Relaxed structures from a DFT study of interstitial Zn at the Ga core of the 30° Shockley partial in GaP (F-43m)

They can include metastable forms and reference structures, such as a clean host or a free molecule. Learned potentials proposed many of the starting structures, and made any amorphous part.

The defect in the perfect supercell (Ga288P288Zn), relaxed in r2SCAN:
577
Lattice="20.0321 -18.8864 0 20.0321 18.8864 0 0 0 15.4207" pbc="T T T"
P 20.029 -16.529 0
Ga 22.254 -15.745 0
P 15.583 -13.368 0
P 22.249 -13.387 0
Ga 17.808 -12.586 0
Ga 24.473 -12.606 0
P 11.128 -10.227 0
P 17.805 -10.227 0
P 24.462 -10.248 0
Ga 26.683 -9.48 0
Ga 13.354 -9.441 0
Ga 20.029 -9.443 0
P 13.353 -7.081 0
P 20.024 -7.083 0
P 26.593 -7.124 0
Ga 8.903 -6.294 0
Ga 15.578 -6.296 0
Ga 22.247 -6.296 0
Ga 28.793 -6.348 0
Zn 31.15 -5.501 0
P 8.903 -3.934 0
P 15.579 -3.935 0
P 22.254 -3.936 0
P 28.912 -3.919 0
P 35.61 -3.938 0
Ga 4.452 -3.147 0
Ga 11.129 -3.147 0
Ga 17.805 -3.15 0
Ga 24.48 -3.15 0
Ga 31.162 -2.997 0
P 4.452 -0.787 0
P 11.129 -0.787 0
P 17.807 -0.79 0
P 24.485 -0.788 0
P 37.838 -0.789 0
P 31.16 -0.664 0
Ga 6.677 0 0
Ga 13.355 -0.002 0
Ga 20.032 -0.002 0
Ga 26.709 0.003 0
Ga 33.411 0.036 0
P 6.677 2.36 0
P 13.356 2.358 0
P 20.033 2.359 0
P 26.708 2.364 0
P 33.395 2.387 0
Ga 8.903 3.146 0
Ga 15.582 3.144 0
Ga 22.258 3.147 0
Ga 28.931 3.158 0
Ga 35.621 3.162 0
P 8.903 5.507 0
P 15.582 5.504 0
P 22.259 5.508 0
P 28.933 5.517 0
Ga 11.129 6.296 0
Ga 17.807 6.293 0
Ga 24.484 6.297 0
Ga 31.16 6.3 0
P 11.13 8.657 0
P 17.808 8.655 0
P 24.484 8.657 0
Ga 13.369 9.423 0
Ga 20.034 9.442 0
Ga 26.709 9.446 0
P 13.383 11.783 0
P 20.036 11.803 0
P 26.71 11.806 0
Ga 15.603 12.582 0
Ga 22.261 12.591 0
P 22.26 14.951 0
Ga 17.804 15.736 0
Ga 20.031 18.883 0
Ga 18.92 -15.738 1.928
P 18.917 -13.378 1.928
P 25.592 -13.383 1.928
Ga 14.467 -12.587 1.929
Ga 21.142 -12.594 1.929
P 14.466 -10.227 1.928
P 21.138 -10.233 1.929
P 27.814 -10.239 1.926
Ga 10.015 -9.441 1.928
Ga 16.692 -9.443 1.928
Ga 23.362 -9.448 1.931
P 10.016 -7.08 1.927
P 16.689 -7.082 1.928
P 23.343 -7.087 1.936
P 30.034 -7.101 1.947
Ga 12.241 -6.295 1.928
Ga 18.914 -6.297 1.929
Ga 25.556 -6.296 1.95
P 5.565 -3.933 1.927
P 12.241 -3.934 1.928
P 18.917 -3.937 1.928
P 25.586 -3.937 1.932
P 32.286 -3.917 1.947
Ga 7.791 -3.147 1.928
Ga 14.467 -3.149 1.928
Ga 21.142 -3.149 1.928
Ga 27.805 -3.136 1.933
Ga 34.514 -3.137 1.938
P 1.113 -0.788 1.928
P 7.79 -0.787 1.928
P 14.468 -0.789 1.927
P 21.145 -0.789 1.927
P 27.82 -0.777 1.932
P 34.503 -0.777 1.926
Ga 3.338 -0.002 1.928
Ga 10.016 -0.001 1.928
Ga 16.694 -0.003 1.927
Ga 23.371 -0.001 1.928
Ga 30.034 0.037 1.95
Ga 36.729 0.005 1.927
P 3.337 2.358 1.928
P 10.016 2.36 1.928
P 16.695 2.357 1.927
P 23.371 2.36 1.927
P 30.042 2.388 1.936
P 36.727 2.365 1.928
Ga 5.563 3.144 1.928
Ga 12.242 3.145 1.927
Ga 18.92 3.145 1.927
Ga 25.596 3.15 1.928
Ga 32.274 3.157 1.931
P 12.243 5.505 1.927
P 18.921 5.506 1.927
P 25.596 5.511 1.928
P 32.273 5.516 1.929
Ga 7.786 6.288 1.927
Ga 14.47 6.285 1.931
Ga 21.146 6.294 1.927
Ga 27.82 6.301 1.928
P 14.473 8.645 1.933
P 21.147 8.655 1.927
P 27.821 8.661 1.928
Ga 10.009 9.425 1.938
Ga 16.697 9.44 1.929
Ga 23.372 9.444 1.927
P 16.705 11.801 1.933
P 23.374 11.804 1.927
Ga 18.928 12.591 1.931
Ga 25.598 12.593 1.927
P 18.921 14.951 1.927
Ga 21.146 15.738 1.927
Ga 32.34 -6.343 2.036
P 20.032 -16.526 3.856
Ga 22.257 -15.74 3.856
P 15.578 -13.377 3.856
P 22.256 -13.379 3.856
Ga 17.804 -12.592 3.856
Ga 24.482 -12.593 3.856
P 11.127 -10.226 3.856
P 17.802 -10.231 3.856
P 24.48 -10.232 3.856
Ga 13.353 -9.441 3.856
Ga 20.027 -9.445 3.857
Ga 26.706 -9.445 3.855
P 13.352 -7.081 3.855
P 20.019 -7.085 3.859
P 26.697 -7.083 3.858
Ga 8.904 -6.294 3.855
Ga 15.577 -6.296 3.856
Ga 22.241 -6.297 3.863
Ga 28.923 -6.303 3.869
P 8.903 -3.934 3.855
P 15.579 -3.936 3.855
P 22.251 -3.936 3.858
P 28.936 -3.936 3.852
P 35.623 -3.938 3.86
Ga 17.805 -3.15 3.855
Ga 4.453 -3.147 3.855
Ga 11.129 -3.148 3.855
Ga 24.477 -3.149 3.859
Ga 31.163 -3.135 3.869
P 4.452 -0.787 3.855
P 11.129 -0.787 3.855
P 17.807 -0.79 3.854
P 24.482 -0.787 3.856
P 31.156 -0.776 3.858
P 37.839 -0.788 3.855
Ga 0 0 3.856
Ga 6.678 0 3.856
Ga 13.355 -0.002 3.855
Ga 20.032 -0.002 3.855
Ga 26.707 0.006 3.859
Ga 33.386 0.003 3.855
P 6.677 2.36 3.856
P 13.356 2.358 3.855
P 20.033 2.358 3.854
P 26.707 2.366 3.858
P 33.386 2.364 3.856
Ga 8.903 3.146 3.856
Ga 15.583 3.14 3.856
Ga 22.258 3.147 3.855
Ga 35.612 3.149 3.856
Ga 28.929 3.164 3.863
P 8.903 5.506 3.855
P 15.585 5.5 3.857
P 22.259 5.507 3.854
P 28.931 5.521 3.859
Ga 11.133 6.287 3.857
Ga 17.809 6.291 3.856
Ga 24.484 6.297 3.855
Ga 31.159 6.301 3.857
P 11.135 8.647 3.86
P 17.811 8.652 3.855
P 24.485 8.657 3.855
Ga 13.369 9.405 3.873
Ga 20.036 9.441 3.856
Ga 26.709 9.447 3.855
P 13.412 11.762 3.937
P 20.041 11.802 3.857
P 26.711 11.807 3.854
Ga 15.62 12.589 3.873
Ga 22.264 12.591 3.856
P 22.26 14.952 3.855
Ga 17.814 15.737 3.857
Ga 18.918 -15.74 5.783
P 18.917 -13.379 5.783
P 25.597 -13.378 5.783
Ga 14.465 -12.59 5.784
Ga 21.143 -12.592 5.783
P 14.464 -10.23 5.783
P 21.142 -10.232 5.784
P 27.823 -10.23 5.782
Ga 10.014 -9.44 5.783
Ga 16.69 -9.444 5.784
Ga 23.367 -9.444 5.784
P 10.015 -7.08 5.783
P 16.686 -7.084 5.784
P 23.363 -7.084 5.785
P 30.051 -7.084 5.787
Ga 12.24 -6.295 5.783
Ga 18.91 -6.297 5.785
Ga 25.588 -6.295 5.786
Ga 32.275 -6.297 5.808
P 5.566 -3.933 5.782
P 12.241 -3.934 5.783
P 18.916 -3.937 5.784
P 25.595 -3.935 5.783
P 32.276 -3.938 5.787
Ga 34.502 -3.15 5.783
Ga 7.791 -3.147 5.783
Ga 14.466 -3.149 5.782
Ga 21.14 -3.148 5.785
Ga 27.822 -3.149 5.78
P 1.114 -0.787 5.783
P 7.791 -0.787 5.783
P 14.468 -0.79 5.782
P 21.144 -0.788 5.783
P 27.821 -0.787 5.783
P 34.498 -0.789 5.782
Ga 3.34 0.001 5.783
Ga 10.017 -0.001 5.783
Ga 16.695 -0.006 5.782
Ga 23.369 0 5.783
Ga 30.044 0.007 5.786
Ga 36.725 -0.001 5.782
P 3.339 2.361 5.783
P 10.017 2.359 5.783
P 16.697 2.353 5.782
P 23.37 2.361 5.783
P 30.045 2.367 5.785
P 36.724 2.36 5.783
Ga 5.565 3.148 5.783
Ga 12.244 3.142 5.784
Ga 18.921 3.144 5.782
Ga 25.594 3.151 5.785
Ga 32.272 3.15 5.784
P 12.245 5.501 5.785
P 18.923 5.504 5.782
P 25.595 5.511 5.784
P 32.272 5.511 5.784
Ga 7.791 6.295 5.782
Ga 14.475 6.277 5.788
Ga 21.147 6.293 5.782
Ga 27.819 6.304 5.785
P 14.481 8.634 5.795
P 21.15 8.654 5.782
P 27.82 8.663 5.784
Ga 10.018 9.441 5.783
Ga 16.703 9.436 5.785
Ga 23.374 9.444 5.782
P 16.717 11.798 5.794
P 23.378 11.805 5.782
Ga 18.938 12.59 5.788
Ga 25.601 12.594 5.782
P 18.927 14.951 5.785
Ga 21.151 15.739 5.784
P 20.032 -16.526 7.71
Ga 22.257 -15.739 7.71
P 15.578 -13.379 7.71
P 22.257 -13.378 7.71
Ga 17.804 -12.592 7.71
Ga 24.483 -12.591 7.71
P 11.126 -10.228 7.71
P 17.803 -10.231 7.71
P 24.483 -10.231 7.71
Ga 13.352 -9.443 7.71
Ga 20.028 -9.444 7.71
Ga 26.709 -9.443 7.71
P 13.35 -7.082 7.71
P 20.025 -7.084 7.711
P 26.707 -7.082 7.71
Ga 8.904 -6.293 7.71
Ga 15.574 -6.296 7.71
Ga 22.25 -6.296 7.711
Ga 28.936 -6.295 7.71
P 8.903 -3.933 7.71
P 15.577 -3.936 7.71
P 22.255 -3.935 7.711
P 28.933 -3.934 7.71
P 35.617 -3.936 7.71
Ga 17.803 -3.15 7.71
Ga 4.456 -3.146 7.71
Ga 11.129 -3.148 7.71
Ga 24.482 -3.148 7.71
Ga 31.159 -3.15 7.711
P 4.453 -0.786 7.71
P 11.129 -0.788 7.71
P 17.806 -0.79 7.71
P 24.482 -0.787 7.71
P 31.159 -0.786 7.71
P 37.838 -0.788 7.71
Ga 0 -0.001 7.71
Ga 6.678 0.001 7.71
Ga 13.356 -0.005 7.71
Ga 20.031 -0.002 7.711
Ga 26.707 0 7.71
Ga 33.385 -0.001 7.71
P 6.678 2.361 7.71
P 13.357 2.354 7.71
P 20.032 2.358 7.71
P 26.707 2.362 7.71
P 33.385 2.36 7.71
Ga 8.904 3.147 7.71
Ga 15.585 3.134 7.71
Ga 22.257 3.147 7.711
Ga 35.611 3.147 7.71
Ga 28.931 3.154 7.71
P 8.904 5.508 7.71
P 15.59 5.49 7.71
P 22.259 5.508 7.71
P 28.932 5.514 7.71
Ga 11.131 6.291 7.71
Ga 17.812 6.288 7.71
Ga 24.483 6.298 7.71
Ga 31.158 6.298 7.71
P 17.817 8.648 7.71
P 11.131 8.652 7.71
P 24.484 8.658 7.71
Ga 13.359 9.433 7.71
Ga 20.041 9.44 7.71
Ga 26.708 9.449 7.71
P 13.366 11.795 7.711
P 20.051 11.801 7.71
P 26.711 11.808 7.71
Ga 15.591 12.59 7.71
Ga 22.271 12.591 7.71
P 22.264 14.952 7.71
Ga 17.811 15.738 7.71
Ga 18.918 -15.74 9.638
P 18.917 -13.379 9.638
P 25.597 -13.378 9.638
Ga 14.465 -12.59 9.637
Ga 21.143 -12.592 9.638
P 14.464 -10.23 9.637
P 21.142 -10.232 9.637
P 27.823 -10.23 9.639
Ga 10.014 -9.44 9.638
Ga 16.69 -9.444 9.637
Ga 23.367 -9.444 9.637
P 10.015 -7.08 9.638
P 16.686 -7.084 9.637
P 23.363 -7.084 9.636
P 30.051 -7.084 9.634
Ga 12.24 -6.295 9.638
Ga 18.91 -6.297 9.636
Ga 25.588 -6.295 9.635
Ga 32.275 -6.297 9.614
P 5.566 -3.933 9.639
P 12.241 -3.935 9.638
P 18.915 -3.937 9.637
P 25.595 -3.935 9.638
P 32.276 -3.938 9.634
Ga 7.792 -3.147 9.638
Ga 14.466 -3.149 9.639
Ga 21.14 -3.149 9.636
Ga 27.822 -3.149 9.641
Ga 34.502 -3.15 9.638
P 1.114 -0.787 9.638
P 7.791 -0.787 9.638
P 14.468 -0.79 9.639
P 21.144 -0.788 9.638
P 27.821 -0.787 9.638
P 34.498 -0.789 9.639
Ga 3.34 0.001 9.638
Ga 10.017 -0.001 9.638
Ga 16.695 -0.006 9.639
Ga 23.369 0 9.638
Ga 30.044 0.007 9.635
Ga 36.725 -0.001 9.638
P 3.339 2.361 9.638
P 10.017 2.359 9.638
P 16.697 2.353 9.64
P 23.37 2.361 9.638
P 30.045 2.367 9.636
P 36.724 2.36 9.638
Ga 5.565 3.148 9.638
Ga 12.244 3.142 9.637
Ga 18.921 3.143 9.639
Ga 25.594 3.151 9.636
Ga 32.272 3.15 9.637
P 12.245 5.501 9.636
P 18.923 5.504 9.639
P 25.595 5.512 9.637
P 32.272 5.51 9.637
Ga 7.791 6.295 9.639
Ga 14.475 6.277 9.633
Ga 21.147 6.293 9.639
Ga 27.819 6.304 9.636
P 14.481 8.635 9.627
P 21.15 8.654 9.639
P 27.82 8.663 9.637
Ga 10.018 9.441 9.638
Ga 16.703 9.436 9.635
Ga 23.374 9.444 9.639
P 16.717 11.798 9.627
P 23.378 11.804 9.639
Ga 18.938 12.59 9.632
Ga 25.601 12.594 9.639
P 18.927 14.951 9.636
Ga 21.151 15.739 9.637
Ga 13.369 9.405 11.548
P 13.412 11.763 11.484
Ga 15.62 12.589 11.548
P 20.032 -16.526 11.565
Ga 22.257 -15.74 11.565
P 15.578 -13.377 11.565
P 22.256 -13.379 11.565
Ga 17.804 -12.592 11.565
Ga 24.482 -12.593 11.565
P 11.127 -10.226 11.565
P 17.802 -10.231 11.565
P 24.48 -10.232 11.565
Ga 13.353 -9.441 11.565
Ga 20.027 -9.445 11.564
Ga 26.706 -9.445 11.566
P 13.352 -7.081 11.566
P 20.019 -7.085 11.562
P 26.697 -7.083 11.563
Ga 8.904 -6.294 11.566
Ga 15.577 -6.296 11.565
Ga 22.241 -6.297 11.558
Ga 28.923 -6.303 11.552
P 8.903 -3.934 11.566
P 15.579 -3.936 11.566
P 22.251 -3.936 11.563
P 28.936 -3.936 11.569
P 35.623 -3.938 11.561
Ga 17.805 -3.15 11.566
Ga 4.453 -3.147 11.566
Ga 11.129 -3.148 11.566
Ga 24.477 -3.149 11.562
Ga 31.163 -3.135 11.552
P 4.452 -0.787 11.566
P 11.129 -0.787 11.566
P 17.807 -0.79 11.567
P 24.483 -0.787 11.565
P 31.157 -0.776 11.563
P 37.839 -0.788 11.566
Ga 0 0 11.565
Ga 6.678 0 11.565
Ga 13.355 -0.002 11.566
Ga 20.032 -0.002 11.566
Ga 26.707 0.006 11.562
Ga 33.386 0.003 11.566
P 6.677 2.36 11.565
P 13.356 2.358 11.566
P 20.033 2.358 11.567
P 26.707 2.366 11.563
P 33.386 2.364 11.565
Ga 8.903 3.146 11.565
Ga 15.583 3.14 11.566
Ga 22.258 3.147 11.566
Ga 35.612 3.149 11.565
Ga 28.929 3.164 11.558
P 8.903 5.506 11.566
P 15.585 5.5 11.564
P 22.259 5.507 11.567
P 28.931 5.521 11.562
Ga 11.133 6.287 11.563
Ga 17.809 6.291 11.565
Ga 24.484 6.297 11.566
Ga 31.159 6.301 11.564
P 11.135 8.647 11.561
P 17.811 8.652 11.565
P 24.485 8.657 11.566
Ga 20.037 9.441 11.565
Ga 26.709 9.447 11.566
P 20.041 11.802 11.564
P 26.711 11.807 11.567
Ga 22.264 12.591 11.565
P 22.26 14.952 11.566
Ga 17.814 15.737 11.563
Ga 32.34 -6.343 13.385
Ga 18.92 -15.738 13.493
P 18.917 -13.378 13.493
P 25.592 -13.383 13.493
Ga 14.467 -12.587 13.492
Ga 21.142 -12.594 13.492
P 14.466 -10.227 13.493
P 21.138 -10.233 13.492
P 27.814 -10.239 13.495
Ga 10.015 -9.441 13.493
Ga 16.691 -9.443 13.493
Ga 23.362 -9.448 13.49
P 10.016 -7.08 13.493
P 16.689 -7.082 13.493
P 23.343 -7.087 13.485
P 30.034 -7.102 13.475
Ga 12.241 -6.295 13.493
Ga 18.914 -6.297 13.492
Ga 25.556 -6.296 13.472
P 5.565 -3.933 13.493
P 12.241 -3.934 13.493
P 18.917 -3.937 13.493
P 25.586 -3.937 13.489
P 32.286 -3.916 13.475
Ga 7.791 -3.147 13.493
Ga 14.467 -3.149 13.493
Ga 21.142 -3.149 13.493
Ga 27.805 -3.136 13.488
Ga 34.514 -3.137 13.483
P 1.113 -0.788 13.493
P 7.79 -0.787 13.493
P 14.468 -0.789 13.493
P 21.145 -0.789 13.494
P 27.82 -0.777 13.489
P 34.503 -0.778 13.494
Ga 3.338 -0.002 13.493
Ga 10.016 -0.001 13.493
Ga 16.694 -0.003 13.494
Ga 23.371 -0.001 13.493
Ga 30.034 0.037 13.471
Ga 36.729 0.005 13.494
P 3.337 2.358 13.493
P 10.016 2.36 13.493
P 16.695 2.357 13.494
P 23.371 2.36 13.494
P 30.042 2.387 13.485
P 36.727 2.365 13.493
Ga 5.562 3.144 13.493
Ga 12.242 3.145 13.494
Ga 18.92 3.145 13.494
Ga 25.596 3.15 13.493
Ga 32.274 3.157 13.49
P 12.243 5.505 13.494
P 18.921 5.506 13.494
P 25.596 5.51 13.493
P 32.273 5.516 13.492
Ga 7.786 6.288 13.494
Ga 14.47 6.285 13.49
Ga 21.146 6.294 13.494
Ga 27.82 6.301 13.492
P 14.473 8.645 13.488
P 21.147 8.655 13.494
P 27.822 8.661 13.493
Ga 10.009 9.425 13.482
Ga 16.697 9.44 13.491
Ga 23.372 9.444 13.494
P 16.705 11.801 13.488
P 23.374 11.804 13.494
Ga 18.928 12.591 13.49
Ga 25.598 12.593 13.494
P 18.921 14.951 13.494
Ga 21.146 15.738 13.494
